Simulation summary

Within r2SCAN+SOC, the Ru_Ti defect in Pb₂TiNbO₆ (P4/mmm) (substituted fraction x = 1/4) is found to have a D(E) averaged from about 0.4 eV below to about 0.4 eV above E_F of 0.211 states/eV per atom.
Within optB88-vdW, the Pt_Co defect in Zr₂Co₃Al (P6₃/mmc) (Pt doping level: 5.56%) (remark: doubtful: the average over energy may be far from the value at the Fermi level itself, and can even change the other way) is found to have a D(E) averaged from about 0.4 eV below to about 0.4 eV above E_F of 0.955 states/eV per atom.
Within GGA-PBEsol, Mg₄Pt₂PdAu (R-3m) is found to have a lowest zone-centre optic mode frequency (negative when imaginary) of 68.24 cm⁻¹.
Within WC, the Nb_Ta defect in Sr₂TaRuO₆ (Fm-3m) (substituted fraction x = 1/4) (remark: doubtful: it includes the strain energy of another functional's geometry) is found to have a substitution energy of 0.59 eV.
Within HSE, Rb₃AuBr₂ (Immm) is found to have a G_Hill of 5.98 GPa, a Young's modulus E in the Hill approximation of 15.23 GPa, a Poisson's ratio (Voigt–Reuss–Hill average) of 0.273, an isotropic aggregate V_P of 2.216 km/s, a speed of sound (shear waves, polycrystal) of 1.237 km/s and a Debye characteristic temperature from elastic data of 116.7 K.
The Al_Ti defect in BaSrTiSe₄ (P2₁/m) (substituted fraction x = 1/4) was studied in GGA-PBEsol (remark: doubtful), where its substitution energy equals 1.38 eV.
Cd5SSeTe3 (Cm) was studied in Stillinger-Weber (force field), where its volume per atom equals 30.7 A^3/atom.
Within LDA, the Cd_Al defect (next to 3 Ag and 9 Al) in AgAl (R-3m) (substituted fraction x = 1/16) is found to have a D(E) averaged from about 0.4 eV below to about 0.4 eV above E_F of 0.296 states/eV per atom.
Within r²SCAN, CaGaAsO (P6₃mc) is found to have a volume per atom of 18.9 A^3/atom.
Within HISS, the Ga_In defect in spinel CdIn₂O₄ (Ga doping level: 25%) is found to have a calculated maximum gap around the Fermi energy of 3.652 eV and a calculated gap between the highest occupied and lowest unoccupied levels of 3.652 eV.
Within OFR2, the (010) surface of TiMoAl2 (Imm2) (12.6 Å film) is found to have an electron work function of 4.27 eV.
The (10-10) surface of ZrTaCSn (P-3m1) (11.4 Å film) was studied in HSE, where its electron work function equals 3.60 eV.
ScPd₄Au₃ (I4/mmm) was studied in HISS, where its calculated band gap equals 0.00 eV.
Within HSE, the (11-20) Ni₂AgAl₃ surface (P3m1) (slab thickness = 4.2 Å) is found to have a calculated band gap of 0.00 eV.
Li substituting for Pd (next to 2 Cu, 3 In and 7 Pd) in Pd4CuIn (C2/m) (1 in 24) was studied in GGA-PBEsol, where its substitution energy equals -0.55 eV.
Within r²SCAN, the (101) Ti₄CuBi₂ surface (I4/mcm) (slab thickness = 10.9 Å) is found to have an electron work function of 3.78 eV.
The neutral Cd_Se defect (next to 2 Cd and 4 Sn) in CdSn₄Se₅ (I4) (vs. pure elements, 30 atoms/cell) was studied in MACE-MPA-0 (machine-learned potential), where its formation energy E_f equals 1.44 eV.
Within r²SCAN, Er substituting for W in tetragonal WO3 (P4/ncc) (25% Er) is found to have a net spin magnetization integrated over the cell of 6 Bohr magnetons and a maximum site-projected spin moment of 3.258 Bohr magnetons.
The neutral V_Pt defect (next to 1 S and 5 Se) in SnPt₃S₃Se₅ (Pm) (vs. pure elements, 24 atoms/cell) was studied in r2SCAN+D3(BJ), where its formation energy E_f equals 3.65 eV.
the (110) Sc₄Pd₅Ag surface (P4/mmm) (slab thickness = 9.3 Å) was studied in MS0 (remark: doubtful), where its D(E) averaged from about 0.2 eV below to about 0.2 eV above E_F equals 0.481 states/eV per atom.
Within HSE, the neutral V_Ba defect in Ba₂PtInO₆ (Fm-3m) (vs. pure elements, 30 atoms/cell) (remark: doubtful: it includes the strain energy of another functional's geometry) is found to have a formation energy E_f of 9.74 eV.
The Ag_Si defect in ThSi2-type YSi₂ (Ag doping level: 5%) was studied in r²SCAN, where its unit-cell parameter a equals 4.020 Å, its c-axis lattice parameter equals 14.32 Å, its ⟨d_NN⟩ (dopant site, 3-fold coordination) equals 2.400 Å and its relative change in volume per atom equals 0.449 %.
Within r²SCAN, AuSn3Te4 (R3m) is found to have a D(E) averaged from about 0.4 eV below to about 0.4 eV above E_F of 0.363 states/eV per atom.
Within GGA-PBEsol, Pb₅SSe₃Te (Cm) (remark: doubtful: the gap is so narrow that the bands may be inverted) is found to have a reciprocal of the direction-averaged inverse hole effective mass of 0.103 m₀.
the (010) TaW₃ surface (Immm) (slab thickness = 9.0 Å) was studied in HISS+SOC, where its calculated band gap equals 0.00 eV.
The Pt_Ir defect in Ir₂NiGa (Fm-3m) (substituted fraction x = 1/16) was studied in GGA-PBEsol, where its D(E) averaged from about 0.4 eV below to about 0.4 eV above E_F equals 1.016 states/eV per atom, its spin polarization ratio near the Fermi energy equals -20.26 %, its net spin magnetization integrated over the cell equals 10.68 Bohr magnetons and its maximum site-projected spin moment equals 0.722 Bohr magnetons.
Within r²SCAN, the Ga_Pb defect (next to 4 S and 2 Se) in PbSnSSe (P2/m) (substituted fraction x = 1/8) (remark: doubtful: the cells may differ in a second way, such as a distortion that only some of them made, so their differences needn't come from the stated change) is found to have a unit-cell parameter a of 7.298 Å, a lattice parameter b of 4.233 Å, a c-axis lattice parameter of 7.382 Å, a ⟨d_NN⟩ (dopant site, 6-fold coordination) of 3.038 Å and a relative change in volume per atom of -0.457 %.
Within SOGGA, MgCu5 (F-43m) is found to have a D(E) averaged from about 0.4 eV below to about 0.4 eV above E_F of 0.362 states/eV per atom.
ScPd2Ga (Fm-3m) was studied in r²SCAN, where its D(E) averaged from about 0.4 eV below to about 0.4 eV above E_F equals 0.483 states/eV per atom.
Ti₉Ge₂Te₁₆ (R3m) (distant pair) was studied in optB88-vdW, where its D(E) averaged from about 0.4 eV below to about 0.4 eV above E_F equals 0.555 states/eV per atom.
The (010) surface of CsRbPdSe2 (Imm2) (19.0 Å film) was studied in TM, where its calculated band gap equals 0.44 eV.
Within SCAN+rVV10, Co₂Se₂BrCl (P-1) (remark: doubtful: it includes the strain energy of another functional's geometry) is found to have a mixing energy relative to CoSeBr and CoSeCl in the C2/m structure of 0.618 meV atom⁻¹.